## SnSSe, sheet, uniaxial strain of +2.4% parallel to the shortest primitive vector
HSE06@PBE results
computed smallest direct gap: 2.149 eV

## tetragonal Sr2MoWO8 (I-4, no. 82)
mBJ results
remark: doubtful
harmonic mean of the directional hole effective masses: 3.284 m₀